Calculated properties

At the PBEsol level, neutral V$_\text{C}$ (next to 3 C) in C$_3$GeSi in Cm (simulation box of 50 atoms) shows a density of states within about 0.4 eV of the Fermi level of 0.180 states/eV per atom.
At the HSE06 level, As$_3$In$_7$Sb$_4$ in C2/m shows a density of states within about 0.4 eV of the Fermi level of 0.412 states/eV per atom.
According to r2SCAN, Zn$_\text{In}$ in Al$_4$Ca$_2$InPt$_3$ in P$\bar{4}$m2 (1 out of 4) has a density of states within about 0.4 eV of the Fermi level of 0.444 states/eV per atom.
At the HISS level, Ca substituting for Ir in NbIr in P4/mmm (1 in 16) shows a density of states within about 0.4 eV of the Fermi level of 0.520 states/eV per atom.
At the vdW-DF2 level, Cu$_\text{Ni}$ in MnNi$_4$Sc in F$\bar{4}$3m (1 out of 16) shows a density of states within about 0.4 eV of the Fermi level of 0.875 states/eV per atom, a spin polarisation near the Fermi level of -31.48 %, a net spin moment of the cell of 19.98 μB and a largest spin moment on one atom of 3.621 μB.
According to optB88-vdW, AsRhTi in Pnma (remark: doubtful: the average over energy may be far from the value at the Fermi level itself, and can even change the other way) has a density of states within about 0.4 eV of the Fermi level of 0.493 states/eV per atom.
According to PBEsol, AlCuPt$_2$ in P4/mmm has a density of states within about 0.4 eV of the Fermi level of 0.210 states/eV per atom.
At the GAM level, GaIn$_2$Pt$_5$ in Pbam shows a density of states within about 0.4 eV of the Fermi level of 0.355 states/eV per atom and an energy of mixing from Pt5Ga3 and Pt5In3 in the Pbam structure of -2.697 meV/atom.
At the HSE12s level, Nb3WMo6 in P21/m shows a density of states within about 0.4 eV of the Fermi level of 0.432 states/eV per atom.
At the HSE06 level, Hf$_\text{In}$ (11-fold site) in In$_3$Pt$_2$ in P$\bar{3}$m1 (doped with 16.7% hafnium) shows a density of states within about 0.4 eV of the Fermi level of 0.217 states/eV per atom.
According to HSE06, neutral V$_\text{Au}$ (5-fold site) in AgAu$_3$La$_2$Sn$_4$ in P$\bar{4}$m2 (simulation box of 30 atoms) has a density of states within about 0.4 eV of the Fermi level of 0.343 states/eV per atom.
According to HISS, Ag$_{14}$GaSn in Amm2 has a density of states within about 0.4 eV of the Fermi level of 0.231 states/eV per atom.